Calculated properties

When Se_Si–Cl_i in diamond cubic silicon (most stable geometry for each charge state) is calculated with HSE (remark: a charge isn't stable at this strain), the strain-induced change in formation energy of the defect in charge state 0, most favourable orientation, (001) biaxial strain of +2% is -457 meV and the E_form(ε = +1%) − E_form(ε = 0), uniaxial σ ∥ [110], q = 0, lowest-energy orientation is -193 meV.